Within SevenNet-l3i5 (machine-learned potential), Zr2HfCN2 in I4/mmm is found to have a formation enthalpy of -1.52 eV/atom.

ordered Sc2Se1.5Te1.5 in P2/m, monoclinic was studied in DFT (PBE), where its calculated bandgap equals 0.26 eV.

Within DFT (PBEsol), WCo2Ni2Si7 in R3m, rhombohedral (+1% biaxial strain in the (0001) plane, other dimensions held) is found to have a near-Fermi-level density of states (DOS, window half-width ≈ 0.4 eV) of 0.347 states/eV per atom, a total energy per atom referenced to zero strain of 3.434 meV per atom and a ⟨σ_∥⟩ (tension positive) of 4.072 GPa.

Within DFT (PBE), GeBi2SeTe3 in Imm2, orthorhombic is found to have a V/N of 34.4 Å³ per atom.

ordered Ga0.75In0.25Bi in Cm, monoclinic was studied in r2SCAN+D3(BJ), where its calculated bandgap equals 0.00 eV.

HfZr2TiO8 in I-4, tetragonal (+3% uniaxial strain along [001], other dimensions held) was studied in DFT (PBE), where its calculated minimum direct band gap equals 3.515 eV.

PtPbSTe in R3m, rhombohedral was studied in hybrid DFT (HSE06), where its calculated bandgap equals 0.00 eV.

Within DFT (PBE), ZrWO5 in Pmm2, orthorhombic (at 10 GPa) is found to have a lattice parameter a of 3.772 Å, a b-axis length of 7.439 Å, a unit-cell parameter c of 6.273 Å, a volumetric mass density of 6.699 g/cm3, an average nearest-neighbor distance ⟨d_NN⟩ of 1.887 Å and a shortest bond length from Zr to its first coordination sphere of 1.952 Å.